According to HSE06, the P_O defect in MgZnO2 in Pmc2_1 (ordered alloy, 2a site coordinated by 2 Mg and 2 Zn at an average distance of 1.98 Å, chemical potentials set to those of the pure elements) (remark: an unsure finite-size correction; not checked against measurements) has an E_form at the VBM (q = +7) of -3.56 eV.
At the r2SCAN+rVV10 level, a free-standing (011) slab of polar orthorhombic (Pca21) Hf0.5Zr0.5O2 with 8 cation layers (c as the polar axis, Hf and Zr alternating plane by plane, 37 Å² slab cell carrying 1 added F⁻ on its positive face and the same number of added H⁺ on its negative face) (remark: not checked against measurements; the bare film is only metastable; sensitive to the arrangement of H) shows a change in ionization potential relative to the bare film (from the bulk VBM, averaged over both surfaces) of 1.13 eV.
At the GGA-PBEsol level, the band of the antisymmetric N-C stretch of CH3 bonded to N (mixed with the rock of CH3 bonded to N; 2 modes per cell) at the reacting site after the step N-H* + HfCp(NMe2)3 → N-Hf(C5H5)(NMe2)2* + HNMe2 on β-Si3N4(0001) with 6.0 NH2/nm² and 6.0 NH/nm² (cell area 1.5 nm²) (remark: not checked against measurements; the product may have lower forms; rough, from few k-points) shows a total in-plane IR intensity per cell (both components added) of 74 km/mol.
According to r2SCAN-D4//ωB97X-D3(BJ), an intermediate (IM) formed from RuCl2(CO)3 and SiF2 en route to the insertion product Ru(SiClF2)Cl(CO)3 in the gas phase (singlet state, old and new bonds both present) (remark: not checked against measurements) has a H_rel (298 K, separated reactants as zero) of -233.3 kJ mol⁻¹.
At the LDA on r2SCAN+rVV10 geometries level, the 180° domain wall on (010) in polar orthorhombic (Pca21) HfO2 (with the tetragonal pattern kept and the polar layers in register, at +1% biaxial strain across the polar axis) (remark: not checked against measurements; may be far too low, as this method favours a form midway through the step) shows a domain-wall migration barrier for a one-step shift of the whole wall, with O staying in its cation tetrahedron of 79.8 mJ/m².
According to DD-r2SCAN, N_O–O_N in sinoite (Si2N2O) (most stable configuration of each charge state) (remark: the supercell may bias an open shell's anisotropy; not checked against measurements) has a slope of defect formation energy vs. (001) biaxial tensile strain, charge state +1, Fermi level at VBM of -2 meV/% and a dE_f/dε (uniaxial stress ∥ [100], tensile ε > 0, q = +1, E_F = E_VBM) of -9 meV/%.
At the GGA-PBEsol level, the band of the bend of OH bonded to three La (the highest in wavenumber of 3 such; one mode per cell) at the reacting site after the step O-HfCl3* + H2O → O-HfCl2(OH)* + HCl (earlier: HfCl4 binds at O-H and loses Cl as HCl) on (0001)-oriented hexagonal La2O3 with a hydroxylated surface (OH coverage: 10.0 nm⁻²) (cell area 1.2 nm²) (remark: not checked against measurements; one of several forms of this termination; the product may have lower forms; rough, from few k-points) shows a total in-plane IR intensity per cell (both components added) of 190 km/mol.
At the RPBE on rescaled rev-vdW-DF2 geometries level, inward diffusion of O at the Si/Ti-terminated C54-TiSi2(131) surface (axes a < b < c, the most weakly bound atom of an adsorbed layer of 5.4 O atoms/nm² (4 per cell), with the others left on the surface, from its most stable site up to 2.15 Å deep to that 2.15 to 4.3 Å deep) (remark: not checked against measurements; metastable, as a structure with another adatom moved lies lower) shows an E_a (overall, without ZPE) of 0.94 eV.